Computed values

Calculations on the etch step H2O2(g) → OH (on its neighbour Si) + OH (on the site's own Si), with the surface's Si-Si (the named bond) parted, which frees SiF3(OH) (the first reaction of H2O2 near the Si-Si back bond of (*Si)SiF3; once the site has reacted with 2 HF) on Si(111) capped by a monolayer of H, one on each topmost Si (1.15 nm² cell) with RPBE//r2SCAN+rVV10 (remark: r2SCAN+rVV10 missed its lab check on barriers; another bond may react more easily) yield an activation energy Ea, referenced to the adsorbed state of 0.91 eV, a ΔETS (relative to the separated reactants) of 1.00 eV, an Ea,rev of 5.96 eV and a highest overall barrier between any state and a later state on the energy profile of 1.00 eV.

With r2SCAN-D4//ωB97X-D3(BJ), we obtain for the gas-phase ligand-exchange reaction TiCl4 + SiH2Cl2 → TiHCl3 + SiHCl3 (remark: not checked against measurements; part of the path wasn't followed, so the barrier may be higher) an enthalpy of activation at 298 K measured from the separated reactants along the singlet path of 104.1 kJ/mol.

With a collision-limit estimate on ωB97M-V//PBE0-D3(BJ) with Lindemann falloff, we obtain for the gas-phase reaction Al(CH2CHCH2)(CH3)2 → Al(CH3)2 + CH2CHCH2 (remark: not checked against measurements) a log10 of the upper-bound first-order rate constant (s⁻¹) at 300 °C under 100 Pa of N2 of -8.3.

With optB88-vdW on rev-vdW-DF2 geometries, we obtain for an ordered monolayer of the thiol C12H10S (R-SH → RS* + H*, R = biphenyl-4-yl, H* on a surface anion) on bare monoclinic WO3(001) substrate (3.69 molecules per nm², 2 per cell) (remark: not checked against measurements; protons moved, so the layer isn't quite the equation's product) a reaction energy per molecule relative to the uncoated surface and gas-phase molecules (negative = favorable) of -1.74 eV.

With PBEsol, we obtain for tetragonal Au2Y3 (P4/mbm, tetragonal) (r2SCAN structure) a ρ₀λ product along a (constant mean free path approximation) of 24.7 ×10⁻¹⁶ Ω m², a c-axis ρ₀λ figure of merit in the constant-mean-free-path approximation of 17.9 ×10⁻¹⁶ Ω m² and a resistivity-mean free path product ρλ in the constant-λ approximation (from the orientationally averaged conductivity) of 21.9 ×10⁻¹⁶ Ω m².

Calculations on the gas-phase reaction BPh3 → BPh2 + Ph with ωB97M-V//PBE0-D3(BJ) (remark: not checked against measurements) yield a BDE_298 of 498.8 kJ/mol, a Gibbs energy change on reaction at 298 K and 1 bar of 434 kJ/mol, a Gibbs energy change on reaction at 500 K and 1 bar of 388 kJ/mol and a Gibbs energy change on reaction at 700 K and 1 bar of 343 kJ/mol.

Calculations on an O atom (neighbours Zn at 2.03 Å (which has 4 O), In at 2.17 Å (5 O), In at 2.31 Å (4 O), In at 2.49 Å (5 O); 3.02 Å from the defect) at an O vacancy (charge +1; the missing O was bonded to 2 In and 1 Zn; nearest metals In at 2.0 Å, Zn at 2.1 Å, In at 2.3 Å, In at 3.1 Å and Zn at 3.8 Å) in non-crystalline In-Zn oxide of metal composition In:Zn = 1:1 with r2SCAN (remark: not checked against measurements; a learned potential made the glass; it may ionize in a larger cell; this form is never the stable one in HSE06) yield a ¹⁷O Fermi contact term of -62.1 MHz, a ¹⁷O hyperfine principal value (smallest in magnitude) of -51.4 MHz, a principal value of A(¹⁷O) with the second-largest magnitude of -51.5 MHz and a principal ¹⁷O HFCC (largest in magnitude) of -83.5 MHz.

Calculations on [Cu(H2O)6]²⁺(aq) ⇌ [Cu(OH)(H2O)5]⁺(aq) + H⁺(aq) with ωB97M-V/SMD//B3LYP-D4 with 12 explicit outer waters (remark: this method missed its lab check; the method's mean absolute error on like measurements is 1.6 log units) yield a pK_a at 25 °C of 5.0 and a standard Gibbs energy of reaction (ΔrG°) at 25 °C of 28.6 kJ/mol.

Calculations on an In atom (neighbours O at 2.03, 2.05, 2.17, 2.21, 2.31 and 2.47 Å; nearest metal In at 3.07 Å; 4.82 Å from the defect) at an O vacancy (charge +1; the missing O was bonded to 2 In, 1 Ga and 1 Zn; nearest metals Ga at 2.0 Å, Zn at 2.5 Å, In at 2.7 Å, In at 3.1 Å and In at 3.6 Å) in amorphous phase of In-Ga-Zn-O with 3:2:1 cation stoichiometry with r2SCAN (remark: not checked against measurements; a learned potential made the glass; it may ionize in a larger cell; this method's Ga and In couplings were 30 to 70% too small in two measured radicals; the isotropic part lacks core polarization; this form is never the stable one in HSE06) yield an a_iso(¹¹⁵In) of 182 MHz, a ¹¹⁵In hyperfine interaction along the principal axis of weakest coupling of 179 MHz, an A_mid(¹¹⁵In) (hyperfine principal value of intermediate magnitude) of 180 MHz and a strongest principal hyperfine coupling to the indium-115 nucleus of 186 MHz.

Calculations on P solute occupying an interstice in the Σ9 (114)/[1-10] symmetric tilt GB of bcc W (one P atom per 0.21 nm² of boundary, pulled along its normal at 0 K with the lateral lattice held, 34-site bicrystal 4.5 Å across at its narrowest with boundaries 13 Å apart, strain counted from the clean bicrystal's length, tension positive) with RPBE yield a normal traction at 0% strain of -13.8 GPa, a normal traction at 3% strain of -1.0 GPa, a normal traction at 6% strain of 9.4 GPa, a normal traction at 9% strain of 16.9 GPa, a normal traction at 12% strain of 23.5 GPa and a normal traction at 13.5% strain of 25.8 GPa.

With B2GP-PLYP-D3(BJ)//ωB97X-D3(BJ), we obtain for dissociative electron ionisation of isolated CrO(OH) (products: CrO, OH⁺, 2 e⁻) (remark: not checked against measurements; spin-contaminated) a thermodynamic threshold (T = 0 K) of 17.94 eV.

With ωB97M-V//r2SCAN+rVV10, we obtain for the reaction Ga* + 3 F* + 3 SiCl4(g) → Ga vacancy + GaCl3(g) + 3 SiFCl3(g) at a top Ga atom (originally bonded to 6 F) on six-coordinated surface site of GaF3(01-12) (2.01 nm² cell) (remark: r2SCAN+rVV10 missed its lab check on which materials etch) an energy of the overall reaction per atom removed of 1.64 eV.